DFT results

a parallel bilayer of GaS midway between AbbA BccB and AbbA CaaC stacking, under a vertical pressure of 8 GPa, sites lettered from the bottom, anions in capitals / optB86b-vdW (remark: not checked against measurements) / energy (enthalpy) relative to AbbA BccB stacking: 73.21 meV per unit cell / interlayer spacing between the facing atomic planes: 2.609 Å